polar orthorhombic (Pca21) HfO2 with Ba on 3.12% of the cation sites and compensating vacancies on 1.56% of the O sites, (001) film at +3% biaxial strain, one quasi-random Hf31BaO63 cell, single domain, axis 1 the long one and 3 along the polarization as counted from fluorite; r²SCAN+rVV10 (remark: not checked against measurements); elastic modulus C11: 31 GPa; elastic modulus C22: 305 GPa; elastic modulus C33: 302 GPa; elastic modulus C23: 70 GPa; elastic modulus C13: -18 GPa; elastic modulus C12: -29 GPa
P-site-doped InP (F-43m) with 3.1×10²⁰ C atoms per cm³ (1.56% of that sublattice), periodic array of neutral dopants, at the undoped r2SCAN+rVV10 lattice; r²SCAN (remark: not checked against measurements); spin-orbit correction to the Fermi level's depth below the valence band maximum of the undoped host with rigid bands at the same hole density: 0.025 eV
wurtzite AlN with O on 6.25% of the anion sites and compensating vacancies on 2.08% of the cation sites, (0001) film at 0% biaxial strain, Al47N45O3 cell; r²SCAN+rVV10 (remark: the same calculation in HSE06 missed its lab check); calculated E_g (counting any defect levels): 3.9 eV
the reaction Ti(CH3)2Cl2* → Ti(CH3)Cl2* + CH3* on Al-terminated Al3Ti(110); r²SCAN+rVV10//rev-vdW-DF2 (remark: this method puts whole depositions too far uphill; may include the slab's own magnetism); reaction energy relative to isolated adsorbed species, without coadsorbate interactions: 0.27 eV
wurtzite gallium mononitride, tungsten interstitial (W_i), charge +3, spin 1/2, about Cs symmetry, nucleus: W with 5 N at 1.97 to 2.49 Å and 1 Ga at 2.40 Å, part of the defect and with the most spin; r²SCAN on HSE06 geometries; net unpaired spin inside the atomic Voronoi polyhedron: 0.828 electrons
gallium sesquioxide (space group C2/m), β-gallia-type structure, axes b < c < a, β = 104°, in shear on (100) along [001], other stresses relaxed; RPBE (remark: the same calculation in r2SCAN missed its lab check; the crystal gives way abruptly); τ_ideal (true shear stress, first peak): 12.3 GPa
dihafnium silicide (space group I4/mcm), hafnium interstitial (Hf_i), in an open site, not as a dumbbell, lowest such form found; RPBE + dilute-defect thermodynamics with r²SCAN vibrations (remark: not checked against measurements); log10 c_eq (per lattice site) at 400 °C, stoichiometric composition: -51.2; log₁₀ of the thermal-equilibrium defect concentration per lattice site at 400 °C for an 0.2 at.% Hf excess: -44.0; log₁₀ of the thermal-equilibrium defect concentration per lattice site at 400 °C for an 0.2 at.% Si excess: -56.1
a-InGaZnO4, 13 O atoms (those within 4 Å of the defect) at an O vacancy holding one H (charge +1; as H on metal; the missing O was bonded to 3 In and 1 Ga; nearest metals In at 1.9 Å, In at 2.1 Å, Ga at 2.4 Å, In at 2.4 Å and Ga at 3.3 Å); r²SCAN (remark: not checked against measurements; a learned potential made the glass; includes a lasting rearrangement of the glass; without the cell's charged background, about 0.2 eV higher per unit of positive charge); site-averaged initial-state O 1s CLBE shift relative to the same sites without the defect: 0.23 eV
the aqueous cleavage of the Si-N bond of Si(NH2)2(OH)-NHSiH3 (a cluster model of silicon nitride) by water (helped by H2PO4⁻), 3 further explicit waters, etchant at 1 mol/L, associative path; PBE0-D3(BJ)/SMD//B3LYP-D4 (remark: this method missed its lab check; probably overstates the barrier, as another protonated group would leave first; ωB97M-V's Si-N barriers are far below those from measured etch rates); Gibbs free energy barrier at 25 °C (largest rise from the reactants or any preceding minimum): 48.1 kJ mol⁻¹; common logarithm of the transition-state theory (TST) rate per bond per second in 1 molar etchant at 25 °C: 4.4
gaseous Co(C2H4)⁺, triplet, cation of: (ethylene)cobalt; ωB97X-D3(BJ); energy of zero-point vibrations: 1.455 eV; minimum harmonic frequency ω_min: 320 cm⁻¹; highest normal-mode frequency (harmonic): 3239 cm⁻¹
tetragonal (P42/nmc) ZrO2 with Gd on 3.12% of the cation sites, Ga on 3.12% of the cation sites and compensating vacancies on 1.56% of the O sites, stress-free, one quasi-random Zr30GdGaO63 cell; r²SCAN (remark: not checked against measurements); min(a_pc, b_pc, c_pc): 5.099 Å; pseudocubic lattice parameter b_pc, with a_pc ≤ b_pc ≤ c_pc: 5.103 Å; pseudocubic long-axis length: 5.216 Å
CCHCHCCHCHC* + O* → CCHCHCCHCC* + OH* on Rh(211); r²SCAN+rVV10//rev-vdW-DF2 (remark: the same calculation in rev-vdW-DF2 missed its lab check; the slab's lower magnetic state isn't used); ΔE‡ from the separately adsorbed reactants: 1.43 eV
amorphous In-Ga-Zn oxide (In:Ga:Zn = 5:1:6), O atom (bonded to 3 In and 1 Zn; 3.84 Å from the defect) at an O vacancy (charge +2; the missing O was bonded to 4 In; nearest metals In at 1.7 Å, In at 2.1 Å, In at 2.3 Å, In at 2.5 Å and Zn at 3.2 Å); LAK on r²SCAN geometries (remark: such values missed their lab check; a learned potential made the glass; includes a lasting rearrangement of the glass); nuclear quadrupole coupling constant C_Q of ¹⁷O: 2.37 MHz
gaseous tBu, name: tert-butyl radical; ωB97X-D3(BJ); length of the shortest C-H bond: 1.103 Å; r_max(C–H): 1.111 Å; C–C bond length: 1.497 Å
gas-phase reaction Rh(MeCp)(CO)2 + H2 → RhH(CO)2 + MeCpH; ωB97M(2)//PBE0-D3(BJ) (remark: not checked against measurements; the saddle lies below the separated products; oxidative addition wasn't searched); enthalpy of activation at 298 K (one step, relative to separated reactants): 166.0 kJ mol⁻¹
Si3H8 adsorbed on Si-terminated PtSi(011) (axes b < a < c); optB88-vdW//rev-vdW-DF2 (remark: the same calculation in rev-vdW-DF2 missed its lab check on binding energies); harmonic Gibbs free energy of adsorption at 10 Pa and 200 °C: 0.63 eV; harmonic Gibbs free energy of adsorption at 10 Pa and 300 °C: 0.87 eV; harmonic Gibbs free energy of adsorption at 10 Pa and 400 °C: 1.11 eV